{"compound": "orthorhombic SrTi3O4", "space_group": "Ccc2, no. 37", "method": "r²SCAN+U", "net spin moment [μB per atom]": 0.00}